Computed values

[HSE] zinc-blende GaAs (space group F-43m), zinc–vacancy complex (Zn_Ga–V_As), charge -1, spin 1/2, about Cs symmetry, nucleus: As with 4 Ga at 2.45 to 2.49 Å, 2.49 Å from the atom with the most spin (remark: this charge is never the stable one; the isotropic part lacks core polarization; in a test radical the isotropic part was over 25% off the all-electron value): ⁷⁵As isotropic hfcc = 123 MHz, axial component T of the As-75 hyperfine tensor (A∥ = a_iso + 2T) = 15.6 MHz